Calculated properties

- trigonal Sc2InGaO6 (P-3m1, trigonal), -2% axial strain in the [0001] direction: MACE-MPA-0 (machine-learned potential) energy difference ΔE with respect to the unstrained lattice 3.251 meV per atom, σ (uniaxial, tension positive) -4.136 GPa
- orthorhombic K2NaLiSSe (Pmm2, orthorhombic), under biaxial strain of +1% in the (100) plane, other dimensions fixed: r²SCAN+D3(BJ) energy difference ΔE with respect to the unstrained lattice 1.023 meV per atom, mean in-plane stress (negative in compression) 0.647 GPa